formula  case  method  remark  oxygen-17 quadrupolar coupling C_Q [MHz]
am-InGaZnO4  O atom (bonded to 3 In and 1 Ga; 3.44 Å from the defect) at interstitial H (charge -1; as a hydroxyl; nearest metals Ga at 2.5 Å, In at 2.6 Å, Zn at 2.8 Å, Zn at 2.9 Å and In at 3.1 Å)  LAK on r²SCAN geometries  such values missed their lab check; a learned potential made the glass; it may ionize in a larger cell; metals trap two of the electrons, and in HSE06 such forms are almost never as stable as charge +1  2.69